Simulation summary

Within rev-vdW-DF2, Cl on the S sublattice in 2D Janus WSSe (2H, free-standing monolayer) (remark: such values missed their lab check) is found to have a transition level above valence band (+1/0) of 1.22 eV, a transition level below conduction band (+1/0) of 0.52 eV, a transition level relative to the vacuum level (+1/0) of -4.42 eV, a transition level above valence band (0/-1) of 1.82 eV, a transition level below conduction band (0/-1) of -0.07 eV and a transition level relative to the vacuum level (0/-1) of -3.82 eV.
Within r2SCAN meta-GGA, Cu_Hf in HfC (Fm-3m) is found to have a Bader charge of Cu of 0.73 e, a magnetic moment of Cu of 0.4 μB, a relaxation volume of -2.6 Å³ and a shortest Cu-C distance of 2.35 Å.
Within harmonic transition-state theory on optB88-vdW//rev-vdW-DF2, the Mo(110) surface reaction step Al(CH3)3(s) + MoF6(s) → Al(CH3)3F(s) + MoF5(s), with (s) denoting an adsorbed surface species (remark: the same calculation in rev-vdW-DF2 missed its lab check on barriers; only an estimate, as no saddle converged) is found to have a log10 of the backward rate constant in s⁻¹ (300 °C, per site at unit coverages) of -1.3.
Within DFT-LDA, lanthanum and tantalum co-doped tetragonal-phase Hf0.5Zr0.5O2 (P42/nmc), at 3.12% and 3.12% of cation sites, respectively (zero pressure, one Hf15Zr15LaTaO64 SQS) (remark: the same calculation in r2SCAN+rVV10 missed its lab check; functionals disagree widely) is found to have a mean static permittivity (at fixed strain) of 56.1, a lowest principal static permittivity (at fixed strain) of 20.3, a middle principal static permittivity (at fixed strain) of 67.3 and a highest principal static permittivity (at fixed strain) of 80.7.
coherent Al0.25Ga0.75As/GaAs(001) heterostructure with no strain relaxation in Al0.25Ga0.75As (heterointerface 1) was studied in HSE06 hybrid DFT (remark: the alloy is an ordered stand-in; this method missed its lab check), where its valence band offset (VBM of GaAs less that of Al0.25Ga0.75As) equals 0.14 eV.
Within HSE06+rVV10 on r2SCAN+rVV10 geometries, one Sb atom on free-standing monolayer 1H-MoS2 with O in place of both S atoms of one column (remark: not checked against measurements; the saddle is unconfirmed; assumes that the spin changes freely) is found to have a barrier to pass through the sheet from where it lands of 5.19 eV.
An O atom (bonded to 3 Ga; 3.96 Å from the defect) (the higher in shift of 2 such) at an O vacancy (charge +2; the missing O was bonded to 3 Ga; nearest metals Ga at 1.7 Å, Ga at 2.0 Å, Ga at 2.0 Å, Ga at 3.0 Å and Ga at 3.5 Å) in a-Ga2O3 was studied in r2SCAN meta-GGA (remark: not checked against measurements; a learned potential made the glass; includes a lasting rearrangement of the glass; without the cell's charged background, about 0.2 eV higher per unit of positive charge; with the core hole its sign may differ), where its initial-state O 1s binding-energy shift (relative to its element's mean in the defect-free film) equals 0.19 eV and its initial-state O 1s binding-energy shift (relative to the same atom without the defect) equals 0.04 eV.
Within r2SCAN+rVV10//rev-vdW-DF2, the reaction Ti(Cp)* → Ti(cyclo[CCHCHCHCH])* + H* on Si/Ti-terminated C54-TiSi2(131) (axes a < b < c) (remark: the same calculation in rev-vdW-DF2 missed its lab check) is found to have an activation barrier from the adsorbed reactant of 1.05 eV.
A Cl atom (in ClMoO2; bonded to Mo, and to Pd of the surface) of the adsorbed product of the step MoO2Cl2 → MoO2Cl* + Cl* on bare Pd(111) (coverage 0.95 per nm²) was studied in PBEsol ΔSCF on r2SCAN+rVV10 geometries (remark: not checked against measurements; the product may have lower forms), where its core-level Cl 2p3/2 binding-energy shift (relative to Cl bonded to Mo in gaseous MoO2Cl2, after adding the adsorbate-free surface's work function) equals -2.70 eV.
A Ga atom (with a share of the trapped electrons; neighbours O at 1.92, 1.93, 1.93 and 1.98 Å; nearest metal Ga at 2.78 Å; 1.87 Å from the defect) at an O vacancy (charge 0; the missing O was bonded to 1 In, 1 Ga and 2 Zn; nearest metals Zn at 1.8 Å, Ga at 1.9 Å, In at 2.0 Å, Zn at 2.5 Å and Zn at 3.7 Å) in amorphous phase of InGaZnO4 (270 K/ps quench) was studied in LAK ΔSCF on r2SCAN geometries (remark: not checked against measurements; a learned potential made the glass), where its core-level Ga 2p binding-energy shift (relative to its element's mean in the defect-free film) equals -0.38 eV.
Within HSE06 on r2SCAN geometries, an In atom (bonded to 5 O; 3.93 Å from the defect) at an O vacancy holding one H (charge +1; as H on metal; the missing O was bonded to 4 In; nearest metals In at 2.0 Å, In at 2.1 Å, In at 2.2 Å, In at 2.8 Å and In at 3.7 Å) in amorphous In-Ga-Zn oxide (In:Ga:Zn = 4:1:1) (remark: such values missed their lab check, which had only other elements; a learned potential made the glass) is found to have a quadrupole coupling C_Q of ¹¹⁵In of 171 MHz.
The A step (close-packed, with a square microfacet) on the (111) surface of CoSi2 (fluorite structure, unreconstructed, terrace ending in a whole Si-Co-Si layer, one layer high, from the vicinal (113) surface with terraces 5.4 Å wide, third lowest-energy edge termination in PBEsol at midway chemical potentials, whose least coordinated atom is Co with 4 neighbours, with 1 fewer Si atom per period than the crystal and its terraces would have) was studied in RPBE on rescaled PBEsol geometries (remark: such dipoles came out smaller than the few measured ones), where its step dipole moment per period (positive if it lowers the work function) equals 0.651 D.
Within DD-PBE0 on HSE06 geometries, F_i in α-quartz SiO2 (P3_221) (charge 0, spin 1/2, about C1 symmetry, nucleus: Si with 4 O at 1.59 to 1.62 Å, 3.63 Å from the atom with the most spin) is found to have a net spin on the atom (in its Voronoi cell) of 0.005 electrons.
A Hf atom (in C8H25HfN4; bonded to 4 N, and to 2 O of the surface) of reacted Hf(NMe2)4 (turned into C8H25HfN4 (with H from the slab, on O and Ti)) on anatase TiO2(001) hydroxylated to 4.7 terminal OH groups/nm² (adsorption density 0.78 nm⁻²) was studied in r2SCAN+rVV10 (remark: the real surface's full reconstruction is left out; other products may be lower), where its shortest bond length Hf-N equals 2.02 Å, its longest bond length Hf-N equals 2.50 Å, its shortest bond length Hf-O (to the surface) equals 2.19 Å, its longest bond length Hf-O (to the surface) equals 2.23 Å and its height above the adsorbate-free surface's top heavy atom equals 1.2 Å.
Within ωB97M-V//r2SCAN+rVV10, an inhibitor layer of butanal (bound by butanal + H* → C4H9O*) on β-Si3N4(0001) with 6.0 OH and 6.0 NH per nm² (1.50 nm² cell) (remark: r2SCAN+rVV10 missed its lab check on layers' densities and losses; the slab has a lower form; this layer may not form) is found to have a reaction energy per added molecule (from 0 to 0.7 per nm²) of -0.93 eV, a reaction energy per added molecule (from 0.7 to 1.3 per nm²) of -0.95 eV, a reaction energy per added molecule (from 1.3 to 2 per nm²) of -0.98 eV, a reaction energy per added molecule (from 2 to 2.7 per nm²) of -0.78 eV, a reaction energy per added molecule (from 2.7 to 3.3 per nm²) of -0.67 eV and a reaction energy per added molecule (from 3.3 to 4 per nm²) of -0.64 eV.
An O atom (neighbours Zn at 2.05 Å (which has 4 O), Zn at 2.07 Å (4 O), In at 2.26 Å (6 O), In at 2.37 Å (6 O); 3.35 Å from the defect) at an O vacancy holding one H (charge -1; as H on metal; the missing O was bonded to 4 In; nearest metals In at 1.9 Å, In at 2.1 Å, In at 2.3 Å, In at 2.6 Å and Zn at 3.1 Å) in amorphous In-Zn oxide (In:Zn = 1:1) was studied in HSE06 on r2SCAN geometries (remark: such values missed their lab check; a learned potential made the glass; it may ionize in a larger cell; metals trap two of the electrons, and in HSE06 such forms are almost never as stable as charge +1), where its quadrupole coupling C_Q of ¹⁷O equals 3.23 MHz and its field-gradient asymmetry η equals 0.67.
Within HSE06-D3(BJ)//r2SCAN+rVV10, the reaction Sn (adatom) + Si (top layer) → Sn (top layer) + Si (adatom) (an adatom's exchange into the top layer) on clean Si(001)-(2×1) surface, ε_xx = ε_yy = −3.0% (cell cross-section 2.22 nm² parallel to the surface) (remark: not checked against measurements) is found to have an activation barrier of 1.65 eV and a reverse barrier of 1.02 eV.
the gas-phase ion-pair formation e⁻ + BCl(NEtMe) → B(NEtMe)⁺ + Cl⁻ + e⁻ was studied in r2SCAN-D4//ωB97X-D3(BJ) (remark: not checked against measurements), where its thermochemical threshold energy at 0 K equals 8.20 eV.
O-vacancy defect near the interface of an amorphous HfO2 film on amorphous Al2O3 (5.1 Å from interface 2 in a-Al2O3, coordinated by 3 Al, E_F at the a-HfO2 VBM, chemical potential referenced to O2 molecules) was studied in r2SCAN meta-GGA (remark: one site in one model; not converged with the cell's size; a lower structure may be missing; not checked against measurements), where its formation energy (charge +2) equals 1.08 eV.
The ligand transfer O* + NbCl5 → O-NbCl4* + Cl*, which hands Cl to a top Zn atom (originally bonded to 3 O) on ZnO(10-10) (wurtzite, P6_3mc, bare surface) (simulation cell with a 1.34 nm² cross-section parallel to the surface) was studied in r2SCAN+rVV10 (remark: not checked against measurements; a higher saddle may lie on the way), where its activation barrier (from the adsorbed state) equals 0.19 eV, its transition-state energy (relative to the separated reactants) equals -3.72 eV and its reverse barrier equals 0.35 eV.
Within ωB97M-V/SMD//B3LYP-D4, the second intermediate in the aqueous oxidation of the Ge-Sn bond of GeF3-SnH3 (a cluster model of GeSn) by H2O2 (3 further explicit waters, etchant at 1 mol/L, multistep oxidation; at this point: adduct) is found to have a Ge-Sn Wiberg bond order (bond to the leaving group) of 0.83, an intrinsic atomic orbital charge on the central Ge of 1.33 e, an intrinsic atomic orbital charge on the leaving Sn of 0.68 e and a Ge-O Wiberg bond order (new bond) of 0.30.
the isolated neutral B–Se diatomic system (head-on impact, CM-frame energies, lowest electronic state obtained) was studied in scalar-relativistic Hartree-Fock (remark: not checked against measurements), where its distance of closest approach (at 1 eV) equals 1.379 Å, its distance of closest approach (at 3 eV) equals 1.324 Å, its distance of closest approach (at 10 eV) equals 1.200 Å, its distance of closest approach (at 30 eV) equals 1.021 Å, its distance of closest approach (at 100 eV) equals 0.762 Å and its distance of closest approach (at 300 eV) equals 0.542 Å.
The reaction Hf(NO3)4 → HfN4O12* (with its ring open) at a full inhibitor layer of butanethiol (bound by BuSH → C4H9S* + ½ H2; 5.7 per nm²) on bare Ru(0001) (1.57 nm² cell, gas at 10 Pa) was studied in transition-state theory on r2SCAN+rVV10 (remark: not checked against measurements; an unconfirmed saddle; the adsorbed precursor is ionized, so this holds only at about one per cell; the inhibitors move aside, over an unknown barrier; with estimated vibrations), where its Arrhenius activation energy of the reaction from the adsorbed state (250 °C) equals 2.31 eV, its log10 of the prefactor of the reaction from the adsorbed state in s⁻¹ (250 °C) equals 12.0 and its log10 of the rate constant of the reaction from the adsorbed state in s⁻¹ (250 °C) equals -10.3.
Within r2SCAN-D4/SMD//B3LYP-D4, the aqueous cleavage of the Si-Ge bond of Si(GeH3)2F-GeH3 (a cluster model of SiGe) by HF2⁻ (3 further explicit waters, etchant at 1 mol/L, associative path) (remark: this method missed its lab check; the change with temperature is unreliable; rough, as its top isn't a saddle; ωB97M-V's barriers for Ge and SiGe are far above those from measured etch rates) is found to have a log10 of the Eyring rate per bond in s⁻¹ (80 °C, 1 mol/L of etchant) of 2.0.